Simulation summary

## BaCu4VO(PO4)4 in P4212
r2SCAN+U results
P 3p orbital occupancy per atom: 1.0
occupied P 3p band centre relative to the VBM: -6.37 eV
O 2p orbital occupancy per atom: 5.1
occupied O 2p band centre relative to the VBM: -4.12 eV

## LiMgPdSn-type MnFeCoSi
DFT (r2SCAN) results
Mn 3d orbital occupancy per atom: 5.8
occupied Mn 3d band center relative to the Fermi level: -2.49 eV
Fe 3d orbital occupancy per atom: 7.1
occupied Fe 3d band center relative to the Fermi level: -1.77 eV
Co 3d orbital occupancy per atom: 8.0
occupied Co 3d band center relative to the Fermi level: -2.15 eV